According to HSE06, SbB3O6 (C2) has a calculated least direct gap of 5.85 eV.